Simulation summary

HfZrO4 (space group Pc), Co on Hf's site, polar orthorhombic phase, Hf and Zr in alternate (001) planes, charge -1, spin 2, about C1 symmetry, nucleus: Zr with 7 O at 2.00 to 2.29 Å, 3.54 Å from the atom with the most spin by DD-PBE0 on HSE06 geometries (remark: hardly checked against measurements for such a metal; the isotropic part lacks core polarization) => Zr-91 spin-dipolar hyperfine constant A_dip (A∥ = A_iso + 2A_dip) -0.41 MHz
m-zirconia, Cr on the Zr site (Cr(Zr)), charge 0, spin 1, about C1 symmetry, nucleus: Zr with 7 O at 2.04 to 2.28 Å, 3.1 Å from the atom with the most spin by HSE06 (remark: hardly checked against measurements for such a metal; the isotropic part lacks core polarization) => Zr-91 spin-dipolar hyperfine constant A_dip (A∥ = A_iso + 2A_dip) -0.86 MHz